{"compound": "amorphous InGaZnO_x (In/Ga/Zn molar ratio 1/4/1)", "system": "O atom (bonded to 1 In and 2 Ga; 3.05 Å from the defect) at interstitial H (charge +1; as a hydroxyl; nearest metals Ga at 2.3 Å, Ga at 2.4 Å, Zn at 2.5 Å, Zn at 2.6 Å and Ga at 3.1 Å)", "method": "LAK on r²SCAN geometries", "remark": "such values missed their lab check; a learned potential made the glass", "oxygen-17 quadrupolar coupling C_Q [MHz]": 5.30}
{"compound": "Ga-Zn-O in the amorphous phase (Ga:Zn at. ratio 2:1)", "system": "O atom (bonded to 2 Ga and 1 Zn; 2.85 Å from the defect) at interstitial H (charge -1; as H on metal; nearest metals Zn at 1.7 Å, Zn at 1.7 Å, Ga at 2.5 Å, Ga at 3.1 Å and Ga at 3.3 Å)", "method": "LAK on r²SCAN geometries", "remark": "such values missed their lab check; a learned potential made the glass; usually not the lowest form at this charge; includes a lasting rearrangement of the glass", "oxygen-17 quadrupolar coupling C_Q [MHz]": 5.49}
{"compound": "In-Ga-O in the amorphous phase (In:Ga at. ratio 1:2)", "system": "O atom (bonded to 2 In and 1 Ga; 3.12 Å from the defect) at an O vacancy (charge +2; the missing O was bonded to 2 In and 1 Ga; nearest metals Ga at 2.1 Å, In at 2.2 Å, In at 2.4 Å, Ga at 2.9 Å and Ga at 3.4 Å)", "method": "HSE06 on r²SCAN geometries", "remark": "such values missed their lab check; a learned potential made the glass", "oxygen-17 quadrupolar coupling C_Q [MHz]": 4.22}
{"compound": "amorphous InGaZnO_x (In/Ga/Zn molar ratio 2/3/1)", "system": "O atom (of a hydroxyl; neighbours Ga at 2.10 Å (which has 6 O), In at 2.29 Å (6 O), Zn at 2.32 Å (5 O); H at 0.989 Å; 0.99 Å from the defect) at interstitial H (charge +1; as a hydroxyl; nearest metals Ga at 2.5 Å, Zn at 2.6 Å, Zn at 2.8 Å, In at 2.9 Å and In at 2.9 Å)", "method": "r2SCAN", "remark": "such values missed their lab check; a learned potential made the glass", "oxygen-17 quadrupolar coupling C_Q [MHz]": -5.02, "EFG asymmetry parameter η": 0.35}
{"compound": "In-Zn-O in the amorphous phase (In:Zn at. ratio 5:1)", "system": "O atom (bonded to 2 In and 1 Zn; 3.00 Å from the defect) at interstitial H (charge -1; as H on metal; nearest metals In at 1.8 Å, In at 1.9 Å, Zn at 2.2 Å, Zn at 3.5 Å and In at 3.5 Å)", "method": "r2SCAN", "remark": "such values missed their lab check; a learned potential made the glass; usually not the lowest form at this charge", "oxygen-17 quadrupolar coupling C_Q [MHz]": 3.93, "EFG asymmetry parameter η": 0.37}
{"compound": "amorphous InGaZnO_x (In/Ga/Zn molar ratio 1/1/4)", "system": "O atom (bonded to 4 Zn; 3.81 Å from the defect) at interstitial H (charge -1; as H on metal; nearest metals Zn at 1.6 Å, Zn at 1.8 Å, Zn at 2.7 Å, Zn at 3.0 Å and Ga at 3.1 Å)", "method": "LAK on r²SCAN geometries", "remark": "such values missed their lab check; a learned potential made the glass; usually not the lowest form at this charge", "oxygen-17 quadrupolar coupling C_Q [MHz]": 1.87}
{"compound": "a-InGaZnO4 model prepared by cooling at 3 K/ps", "system": "O atom (bonded to 1 In and 3 Zn; 3.44 Å from the defect) at interstitial H (charge +1; as a hydroxyl; nearest metals Ga at 2.3 Å, Ga at 2.6 Å, In at 2.8 Å, Zn at 2.9 Å and In at 3.0 Å)", "method": "HSE06 on r²SCAN geometries", "remark": "such values missed their lab check; a learned potential made the glass; includes a lasting rearrangement of the glass", "oxygen-17 quadrupolar coupling C_Q [MHz]": -2.26}
{"compound": "amorphous In-Ga oxide (In:Ga = 2:1)", "system": "O atom (bonded to 4 In; 2.10 Å from the defect) at an O vacancy (charge +2; the missing O was bonded to 4 In; nearest metals In at 2.2 Å, In at 2.3 Å, In at 2.3 Å, In at 2.5 Å and In at 3.6 Å)", "method": "r2SCAN", "remark": "such values missed their lab check; a learned potential made the glass", "oxygen-17 quadrupolar coupling C_Q [MHz]": -1.70, "EFG asymmetry parameter η": 0.33}